Formula  Symmetry  Case  Functional  Result
Y3Ge2Si2  P-1  -  vdW-DF-C09  near-Fermi-level density of states (DOS, window half-width ≈ 0.4 eV) 0.422 states/eV per atom
double perovskite Ba2CoWO6  -  N incorporated on the O sublattice, dopant: N, 8.33%  GGA-PBEsol  near-Fermi-level density of states (DOS, window half-width ≈ 0.4 eV) 0.369 states/eV per atom; DOS spin polarization near EF -66.46 %; total magnetization of the cell 5.695 μ_B; highest spin moment of any atom 2.676 μ_B
WMoNi2  P4/mmm  Zr incorporated on the W sublattice, sublattice concentration 1/8  HSEsol  near-Fermi-level density of states (DOS, window half-width ≈ 0.4 eV) 0.628 states/eV per atom
CsCl-type LaIn  Pm-3m  -  vdW-DF-cx  near-Fermi-level density of states (DOS, window half-width ≈ 0.4 eV) 0.766 states/eV per atom